Crystal & Space group & System & Theory & Remark & Result \\
\hline
Mo & #229 & Mo vacancy at the 1/2⟨111⟩ 71° mixed dislocation, b = 1/2⟨111⟩, line direction ⟨111⟩, slip plane (110), defect spacing of 8.1 Å along the line & RPBE on PBEsol geometries & the same calculation in r2SCAN missed its lab check in other metals & binding energy to the dislocation (positive if they attract) 1.86 eV \\
(2×2)-O_fcc/Ir(111) at θ_O = 0.25 & - & Hf atom (bonded to 4 I, and to O and 2 Ir of the surface) of intact adsorbed HfI4, surface coverage 0.98 nm⁻² & r²SCAN+rVV10 & partly dissociated, with a bond stretched by over 18%; at best metastable, as a reacted form is lower; a bond of the surface opens & shortest bond length Hf-I 2.77 Å; longest bond length Hf-I 3.28 Å; bond length Hf-O (to the surface) 1.86 Å; shortest bond length Hf-Ir (to the surface) 2.72 Å; longest bond length Hf-Ir (to the surface) 2.97 Å; height above the adsorbate-free surface's top heavy atom 1.2 Å \\
decomposition of surface-bound CCHCH2CO to surface-bound CCHCHCO and hydrogen adatom on Ru(0001) & - & - & rev-vdW-DF2 & not checked against measurements & reaction energy (each species adsorbed separately) -0.45 eV \\
BPd4Sr & #62 & after r2SCAN structural relaxation, unit cell with b < a < c & LAK & - & ballistic conductance per area (across the (111) plane) 0.326 ×10¹⁵ S/m² \\
[Au(C2H3N3)(OH)] in water & - & linear, singlet, ligand bound by 1 ring N, protonated at ring N; ligand, in any protonation state: 1,2,4-triazole & ωB97M-V/SMD//B3LYP-D4 with no outer waters & - & HOMO energy -9.507 eV; LUMO energy (may be a diffuse state) 1.092 eV; continuum solvation energy -118.9 kJ/mol; dipole moment 16.19 D \\
amorphous In-Ga-Zn-O (In:Ga:Zn = 2:2:1) & - & O atom (bonded to 1 In, 1 Ga and 2 Zn; 3.76 Å from the defect) at interstitial H (charge +1; as a hydroxyl; nearest metals In at 2.6 Å, In at 2.8 Å, In at 2.9 Å, In at 3.0 Å and Ga at 3.1 Å) & HSE06 on r²SCAN geometries & such values missed their lab check; a learned potential made the glass & quadrupole coupling C_Q of ¹⁷O 2.46 MHz \\
a-TiO2 slab with 4.1 surface OH per nm² & - & reaction C4H9S* + H* → BuSH at a full inhibitor layer of butanethiol (bound by BuSH + OH* → C4H9S* + H2O; 2.7 per nm²), 1.46 nm² surface unit cell & HSE06-D3(BJ)//r²SCAN+rVV10 & r2SCAN+rVV10 missed its lab check on layers' densities and losses; one patch of a glass that a learned potential made; the reference surface relaxed to a lower form & reaction energy (to the adsorbed products) -0.22 eV; reaction energy (to the separated products) 0.90 eV; desorption energy of the gaseous product 1.12 eV \\
H interstitial near the nitrided SiO2/4H-SiC interface on the polar faces & - & 4.9 Å into the 4H-SiC from interface 1, the Si face, (0001), of 4H-SiC against nitrided SiO2, bonded to 1 C + 1 Si at charge +1, bonded to 2 Si at charge -1 & HSE06 hybrid DFT & one site in one model; its depth differs with its charge & net spin moment (charge state -1) 0.00 μB; length of the H atom's shortest bond, to Si (charge state -1) 1.737 Å; intrinsic atomic orbital (IAO) charge of the H atom (charge state -1) -0.31 e \\